Simulation summary

At the r2SCAN+rVV10 + harmonic transition-state theory on rescaled rev-vdW-DF2 geometries and vibrations level, inward hopping of C atoms at the stepped (211) facet of Ir (1.4 C atoms/nm², from the lowest-energy site within 2.15 Å below the surface to the lowest-energy site at a depth of 2.15–4.3 Å) shows a decimal logarithm of the rate constant k in reciprocal seconds at 200 °C of -16.5, a decimal logarithm of the rate constant k in reciprocal seconds at 300 °C of -11.4 and a decimal logarithm of the rate constant k in reciprocal seconds at 400 °C of -7.8.
At the transition-state theory on r2SCAN-D4//PBE0-D3(BJ) with Lindemann falloff level, the gas-phase reaction Al(CH3CH(CH2)CH3)Cl2 → Al(CH3)Cl2 + CH3CHCH2 (remark: the same calculation in ωB97M-V missed its lab check on main-group rates) shows a log10 of the rate constant in s⁻¹ at 300 °C in 100 Pa of N2 of 0.9.
According to rev-vdW-DF2 + harmonic transition-state theory, inward diffusion of H at the ferromagnetic Co(0001) surface (H coverage 2.1 atoms/nm², from the most stable subsurface site up to 2.15 Å deep to the most stable site at 2.15–4.3 Å depth, tunneling neglected) has a decimal logarithm of the rate constant k in reciprocal seconds at 200 °C of 7.1, a decimal logarithm of the rate constant k in reciprocal seconds at 300 °C of 8.2 and a decimal logarithm of the rate constant k in reciprocal seconds at 400 °C of 8.9.
According to RPBE + harmonic transition-state theory on rescaled rev-vdW-DF2 geometries and vibrations, out-diffusion of boron at the C54-TiSi2(111) surface with Si termination (axes a < b < c, 1.5 B atoms/nm², from its most stable site up to 2.15 Å deep to that on the surface) (remark: not checked against measurements; the clean surface is partly reconstructed) has a decimal logarithm of the rate constant k in reciprocal seconds at 200 °C of 5.4, a decimal logarithm of the rate constant k in reciprocal seconds at 300 °C of 6.7 and a decimal logarithm of the rate constant k in reciprocal seconds at 400 °C of 7.7.